Calculated properties

With HSE06 on r²SCAN+rVV10 geometries, we obtain for layered hexagonal (held flat) AlN with In on 16.7% of the cation sites, with the dopants confined to every second basal plane (stress-free, Al40In8N48 cell) (remark: not checked against measurements) a valence band top measured from that of the wurtzite phase, using anion alignment of 0.82 eV and a ΔCBM vs. wurtzite, anion alignment of 0.34 eV. With rev-vdW-DF2, we obtain for Ni_Se point defect in suspended monolayer InSe (remark: the same atoms are lower as another defect; a lower bound, as the guest's own compounds aren't counted; not checked against measurements) a formation energy at q = 0 under indium-rich conditions with face-centered cubic nickel as the Ni source of 2.25 eV and a formation energy at q = 0 under selenium-rich conditions with face-centered cubic nickel as the Ni source of 3.14 eV. Calculations on perovskite-phase AgTaO3 (zero-stress R-3c structure, apc ≤ bpc ≤ cpc, single domain, fixed strain, T = 0 K) with r²SCAN+rVV10 with PBEsol's Born charges and ε∞ (remark: this method missed its lab check; the soft mode is very sensitive to the pseudopotentials) yield a c-axis large-signal dielectric constant κ for a ±1 MV/cm field swing of 154, an induced polarization along c at 1 MV/cm of 13.54 μC/cm2 and an energy storage density at 1 MV/cm along c of 5.75 J/cm³. Calculations on a Zn atom (bonded to 4 O at 1.92 to 1.99 Å) in amorphous InGaZnO_x (In/Ga/Zn molar ratio 1/3/6) (undefected host, quenched structure no. 1) with LAK on r²SCAN geometries (remark: such values missed their lab check; a learned potential made the glass) yield a QCC C_Q for Zn-67 of 25.5 MHz. With r²SCAN+rVV10, we obtain for Bi adatom on freestanding h-BN (monolayer) with a Stone-Wales bond-rotation defect (deposited from above, final relaxed position) (remark: this method missed its lab check; the atom heals the defect) a height above the mid-plane of the sheet of 3.53 Å. Calculations on an uncharged 180° domain wall in an NbOI2-type monolayer of NbOBr2 (started within a pair of chains, two walls per 4 cells) with r²SCAN+rVV10 (remark: not checked against measurements; the wall may be at a saddle, and functionals differ widely) yield a domain wall energy (negative if stripe domains are favored) of 0.94 meV/Å, a wall width (from the steepest gradient between rows) of 3.1 Å and a ratio of the peak polar displacement between domain walls to that of the monodomain layer of 1. With r²SCAN + Boltzmann transport, we obtain for fcc Cu(111) under a monolayer of hexagonal BN (surface cell area 89 Å²) (remark: this method missed its lab check; the layer has no moiré or disorder to scatter from) a degree of diffuse electron scattering, 1 - p (0 when purely specular) of 0.199 and a slope of film resistivity versus inverse thickness per surface, thick-film limit of 2.32 μΩ cm nm. Calculations on Ti on the Cu site at the (112)[1-10] symmetric tilt grain boundary in θ-CuAl2 (substitutional at a Cu site 1.5 Å from the GB plane, one solute per 0.83 nm²) with r2SCAN (remark: not checked against measurements) yield an impurity segregation energy with respect to a substitutional lattice site in bulk CuAl2 (negative if bound) of -0.44 eV. With HSE06, we obtain for the O(i)–P(Si) center in beta-silicon nitride (space group P63/m, No. 176) (charge 0, spin 1/2, about Cs symmetry, nucleus: Si with 4 N at 1.72 to 1.73 Å, 1.72 Å from the atom with the most spin, mean of 2 alike) a ∫(ρ↑ − ρ↓) dV over the atom's Voronoi cell of 0.010 electrons, a net s-electron spin within the atom's projector augmented-wave sphere of -0.004 electrons, a net p-electron spin within the atom's projector augmented-wave sphere of -0.006 electrons and a Nd↑ − Nd↓ in the atom's PAW sphere of 0.009 electrons. Calculations on gaseous SiH3NH with ωB97M-V//ωB97X-D3(BJ) (remark: not checked against measurements) yield an adiabatic electron affinity of 1.99 eV. With optB88-vdW//rev-vdW-DF2, we obtain for the dissociation step Mo(C6H6)(NH2)(ad) → Mo(C6H6)(ad) + NH2(ad) on β-Mo2N(001) with mixed Mo/N termination (remark: this method puts whole depositions too far uphill) a reaction energy at infinite separation of the adsorbed species of 0.28 eV. Calculations on the gas-phase dissociative ionization e⁻ + WF3(NH2) → WF3 + NH2⁺ + 2 e⁻ with CCSD(T)//ωB97X-D3(BJ) (remark: not checked against measurements; a ground state's spin is unsure) yield a 0 K thermochemical threshold energy of 14.94 eV. With HSE06 on r²SCAN geometries, we obtain for an In atom (bonded to 5 O; to 4 O without the defect; 3.37 Å from the defect) at interstitial H (charge -1; as H on metal; nearest metals In at 1.8 Å, In at 1.9 Å, Ga at 3.1 Å, In at 3.2 Å and In at 3.4 Å) in amorphous In-Ga mixed oxide with a molar In-to-Ga ratio of 3:1 (remark: such values missed their lab check, which had only other elements; a learned potential made the glass; usually not the lowest form at this charge; includes a lasting rearrangement of the glass) a ¹¹⁵In quadrupolar coupling constant C_Q of -451 MHz. Calculations on O vacancy near the amorphous SiO2/amorphous InGaZnO4 interface (site with 1 Ga and 2 In neighbors in amorphous InGaZnO4, 1.3 Å away from interface 1) with HISS (remark: one site in one model; a metastable level in HSE06; the glass itself may hold the carrier; not converged with the cell's size; the same calculation in HSE06 missed its lab check) yield a (+1/0) charge transition level above the a-InGaZnO4 VBM of 2.67 eV. Calculations on the reaction Hf(NMe2)4 → HfC8H24N4(H)* (in which the surface's O-H bond parts, with what it took from the surface in brackets; Hf(NMe2)4 = tetrakis(dimethylamido)hafnium) at a full inhibitor layer of bis(dimethylamino)dimethylsilane (bound by SiMe2(NMe2)2 + H* → SiC4H12N* + C2H7N; 1.7 per nm²) on amorphous HfO2 with 6.7 OH per 100 Å² of surface (surface cell area 1.19 nm²) with HSE06-D3(BJ)//r²SCAN+rVV10 (remark: not checked against measurements; a product has no bond to the surface, and might desorb; one patch of a glass that a learned potential made) yield a ΔE, separated reactants → adsorbed products of -0.36 eV. With ωB97M-V//ωB97X-D3(BJ), we obtain for Cl atom loss from gaseous FeCl(CO)4 to form Fe(CO)4 (remark: not checked against measurements; a ground state's spin is unsure) a D_0 of 3.24 eV. With r²SCAN + Kubo-Greenwood on PBEsol geometries, we obtain for randomly located carbon interstitial defects (C_i) in Co (cobalt) (space group P63/mmc, No. 194) (c = 12.0/100 per lattice site, FM starting guess, static ions, averaged over current directions) (remark: not checked against measurements; functionals differ widely on it; this functional tends to overestimate metals' moments) a spin-up residual resistivity (spin parallel to the initial moments) of 120 uOhm cm and a residual electrical resistivity of the down-spin subband alone (initial moments taken as spin up) of 160 uOhm cm. Calculations on the Si-terminated C49-TiSi2(021) slab (cell edges a < c < b) with adsorbed SiH3SiHSiH3 with r²SCAN+rVV10//rev-vdW-DF2 (remark: the same calculation in rev-vdW-DF2 missed its lab check) yield an E_form using SiH4 gas and H2 gas as references of -1.24 eV. Calculations on an isolated pair of neutral N and Na atoms (lowest electronic state found, head-on collision, by centre-of-mass energy) with scalar-relativistic Hartree-Fock (remark: not checked against measurements) yield an internuclear separation at closest approach for E = 1000 eV of 0.2776 Å and an internuclear separation at closest approach for E = 3000 eV of 0.1525 Å. With r²SCAN+rVV10 + harmonic transition-state theory on rescaled rev-vdW-DF2 geometries and vibrations, we obtain for inward diffusion of H at the Al/Sc-terminated Al3Sc(111) surface (1.1 H atoms/nm², from its most stable site up to 2.15 Å deep to that 2.15 to 4.3 Å deep, no tunneling) (remark: not checked against measurements) a log₁₀(k/s⁻¹) at 200 °C of 9.2, a log₁₀(k/s⁻¹) at 300 °C of 9.8 and a log₁₀(k/s⁻¹) at 400 °C of 10.3. With HSE06 on r²SCAN geometries, we obtain for an O atom (bonded to 1 Ga and 3 Zn; 3.92 Å from the defect) at an O vacancy holding two H (charge +2; as one H on metal and a hydroxyl; the missing O was bonded to 1 Ga and 3 Zn; nearest metals Ga at 1.9 Å, Zn at 1.9 Å, Zn at 2.1 Å, Zn at 2.8 Å and Zn at 3.3 Å) in amorphous Ga-Zn mixed oxide with a molar Ga-to-Zn ratio of 1:2 (remark: such values missed their lab check; a learned potential made the glass) a C_Q (e²qQ/h) of ¹⁷O of 3.18 MHz. Calculations on a v(Pd) center in Pd2Si (palladium silicide) (space group P-62m, No. 189) (mult. 3, site sym. m2m, lowest such form obtained) with r²SCAN + dilute-defect thermodynamics (remark: this method missed its lab check on diffusion in compounds; the crystal distorts easily, so it may depend on the cell) yield an effective defect formation energy E_f,eff from the local Arrhenius slope of concentration at 300 °C, stoichiometric compound of 0.90 eV, an apparent defect formation energy at 300 °C, 0.2 at.% excess Pd of 1.42 eV and an apparent defect formation energy at 300 °C, 0.2 at.% excess Si of 0.59 eV. With r²SCAN-D4//PBE0-D3(BJ), we obtain for the gas-phase reaction HfEt(NMe2)3 → HfH(NMe2)3 + C2H4 (remark: not checked against measurements) a heat of reaction at 298 K (ΔH, negative if exothermic) of 121.1 kJ mol⁻¹. With harmonic transition-state theory on r²SCAN+rVV10//rev-vdW-DF2, we obtain for the surface reaction C6H6(ads) + O(ads) → cyclo[CCHCHCHCHCH](ads) + OH(ads) on Ru(0001) (remark: the same calculation in rev-vdW-DF2 missed its lab check on barriers) a log10 of the forward rate constant in s⁻¹ at 200 °C, per site at unit coverages of -7.0, a log10 of the forward rate constant in s⁻¹ at 300 °C, per site at unit coverages of -3.5, a log10 of the forward rate constant in s⁻¹ at 400 °C, per site at unit coverages of -1.1 and a common logarithm of the rate constant of the back reaction in s⁻¹ per site, at 300 °C and unit coverages of 5.5. With HISS, we obtain for a Ge dangling bond (backed by three O) near the interface of GeO2 on Ge(001) (3.6 Å into the amorphous GeO2 from interface 2, Fermi level at the VBM of Ge, against H2 molecules) (remark: one site in one model; not converged with the cell's size; not checked against measurements) a formation energy of the defect in charge state +1 relative to the same site passivated by hydrogen of 1.30 eV. Calculations on Mo_Hf defect in a free-standing 1T-HfSe2 monolayer with HSE06 (remark: a shallow level, mostly set by the cell's size; depends on the cell's size; such values missed their lab check) yield an acceptor ionization energy (0/1-) of 0.21 eV, an acceptor level (0/1-) below Ec of 1.16 eV and a defect level ε(0/-1) with respect to the vacuum level of -5.93 eV. Calculations on a Ge(Zn) center in ZnInGaO4 (indium gallium zinc oxide) (space group R3m, No. 160) (ordered structure, +2 charge state, defect concentration 1×10²⁰ cm⁻³, electron-phonon scattering neglected) with HSE06 (partly with r²SCAN force constants) + T-matrix and Boltzmann transport (remark: the same calculation in r2SCAN missed its lab check on dopants that give free carriers; the defect's scattering is probably a little low; the real, disordered material conducts heat much less well) yield a mean defect scattering rate of 0.5 THz phonons of 0.037 ns⁻¹, a mean defect scattering rate of 1 THz phonons of 0.70 ns⁻¹, a mean defect scattering rate of 1.5 THz phonons of 5.0 ns⁻¹, a mean defect scattering rate of 2 THz phonons of 36 ns⁻¹, a mean defect scattering rate of 3 THz phonons of 51 ns⁻¹ and a mean defect scattering rate of 4 THz phonons of 62 ns⁻¹. With HSE06 ΔSCF on r²SCAN geometries, we obtain for an O atom (neighbours Ga at 1.89 Å (which has 4 O), In at 2.14 Å (5 O), In at 2.26 Å (5 O), Zn at 2.28 Å (4 O); 2.5 Å from the defect) at an O vacancy holding one H (charge +1; as H on metal; the missing O was bonded to 2 In, 1 Ga and 1 Zn; nearest metals In at 2.1 Å, Zn at 2.2 Å, In at 2.2 Å, Ga at 2.4 Å and In at 3.6 Å) in amorphous InGaZnO_x (In/Ga/Zn molar ratio 10/1/1) (remark: not checked against measurements; a learned potential made the glass; without the cell's charged background, about 0.2 eV higher per unit of positive charge) a ΔEB(O 1s) with respect to the pristine-film O average of 0.82 eV. With HSE06 on r²SCAN geometries, we obtain for an O atom (bonded to 2 In and 1 Ga; 3.50 Å from the defect) at an O vacancy (charge +2; the missing O was bonded to 2 In and 1 Zn; nearest metals In at 2.2 Å, Zn at 2.4 Å, In at 2.4 Å, In at 3.1 Å and Zn at 3.2 Å) in amorphous InGaZnO_x (In/Ga/Zn molar ratio 2/1/1) (remark: such values missed their lab check; a learned potential made the glass) a C_Q (e²qQ/h) of ¹⁷O of 6.05 MHz. Calculations on Pbca HfO2 with 6.25% Sc cation-site substitution, 1.56% compensating O-site vacancies and 3.12% uncompensated O-site vacancies (cell and ions relaxed to zero stress, single Hf30Sc2O61 SQS cell) with HSE06 on r²SCAN+rVV10 geometries (remark: not checked against measurements) yield a computed electronic band gap (counting any defect levels) of 2.02 eV. Calculations on the reaction NbCp2* + H* → Nb(Cp)* + CpH* on Si-terminated NbSi2(10-12) with harmonic transition-state theory on optB88-vdW//rev-vdW-DF2 (remark: the same calculation in rev-vdW-DF2 missed its lab check on barriers; a lower path, on which other bonds change too, may exist; the barrier may be far too high, as the path may not begin at the reactant's lowest pose; only an estimate, as no saddle converged) yield a log10 of the forward rate constant in s⁻¹ at 200 °C, per site at unit coverages of -2.8, a log10 of the forward rate constant in s⁻¹ at 300 °C, per site at unit coverages of 0.0, a log10 of the forward rate constant in s⁻¹ at 400 °C, per site at unit coverages of 2.0 and a common logarithm of the rate constant of the back reaction in s⁻¹ per site, at 300 °C and unit coverages of -8.8. With r²SCAN+rVV10 + spin-orbit coupling, we obtain for intralayer H interstitial in free-standing monolayer 2H-MoTe2 (remark: such values missed their lab check) a donor level (1+/0) above Ev of 0.60 eV, a donor ionization energy (1+/0) of 0.44 eV, a defect level ε(+1/0) with respect to the vacuum level of -4.34 eV, an acceptor ionization energy (0/1-) of 1.19 eV, an acceptor level (0/1-) below Ec of -0.15 eV and a defect level ε(0/-1) with respect to the vacuum level of -3.76 eV.